DFT results

[DFT (r2SCAN)] monoclinic ScInAl2N4 in C2/m, (010) face, 4.6 Å film: work function = 4.27 eV
[BLYP] Sc5Bi4Se, slab cut parallel to the (001) plane, about 15 Å thick (on the ordered crystal's own axes), with Sb for the outermost Bi: work function = 3.57 eV